PrIrCl [P-3m1, no. 164]
functional: r²SCAN+rVV10
volumetric mass density: 7.76 g/cm³
signed distance to the hull of all other phases (positive above): 55 meV atom⁻¹
total density of states (TDOS) at EF: 0.36 per eV per atom

TiGeO4 [Cmcm, no. 63]
functional: DFT (r2SCAN)
volumetric mass density: 4.40 g/cm³
signed distance to the hull of all other phases (positive above): 137 meV atom⁻¹
cohesive energy per atom: 5.76 eV/atom

CsCl-type SmRh
functional: DFT (r2SCAN)
volumetric mass density: 10.00 g/cm³
signed distance to the hull of all other phases (positive above): 8 meV atom⁻¹
total density of states (TDOS) at EF: 0.57 per eV per atom

dipotassium disilicate [C2/c, no. 15]
functional: DFT (r2SCAN)
volumetric mass density: 2.48 g/cm³
signed distance to the hull of all other phases (positive above): 7 meV atom⁻¹
cohesive energy per atom: 5.54 eV/atom
expt.: K2Si2O5 (phase not stated): density 2.5 g/cm³

ilmenite-type zinc metatitanate [R-3, no. 148]
functional: DFT (r2SCAN)
volumetric mass density: 5.20 g/cm³
signed distance to the hull of all other phases (positive above): 9 meV atom⁻¹
cohesive energy per atom: 5.59 eV/atom
expt.: density 5.16 g/cm³

Ba2SrWO6 [C2/m, no. 12]
functional: r²SCAN+rVV10
volumetric mass density: 6.80 g/cm³
signed distance to the hull of all other phases (positive above): -34 meV atom⁻¹
cohesive energy per atom: 6.23 eV/atom

K2NiF4-type distrontium titanate
functional: DFT (r2SCAN)
volumetric mass density: 5.01 g/cm³
signed distance to the hull of all other phases (positive above): -11 meV atom⁻¹
cohesive energy per atom: 6.14 eV/atom
expt.: density 4.7 g/cm³

Li4Ta3NbO12 [R3, no. 146]
functional: DFT (r2SCAN)
volumetric mass density: 6.75 g/cm³
signed distance to the hull of all other phases (positive above): 1 meV atom⁻¹
cohesive energy per atom: 6.44 eV/atom

Pr2Rh3Ge [R-3m, no. 166]
functional: DFT (r2SCAN)
volumetric mass density: 9.78 g/cm³
signed distance to the hull of all other phases (positive above): 9 meV atom⁻¹
total density of states (TDOS) at EF: 0.52 per eV per atom

Cu2B2Se3S [C2, no. 5]
functional: DFT (r2SCAN)
volumetric mass density: 5.38 g/cm³
signed distance to the hull of all other phases (positive above): 43 meV atom⁻¹
cohesive energy per atom: 4.08 eV/atom

Sc3B4 [R-3m, no. 166]
functional: r²SCAN+rVV10
volumetric mass density: 3.49 g/cm³
signed distance to the hull of all other phases (positive above): 15 meV atom⁻¹
cohesive energy per atom: 6.18 eV/atom
total density of states (TDOS) at EF: 0.47 per eV per atom

SbAsSe3 [Pnma, no. 62]
functional: r²SCAN+D4
volumetric mass density: 5.54 g/cm³
signed distance to the hull of all other phases (positive above): 17 meV atom⁻¹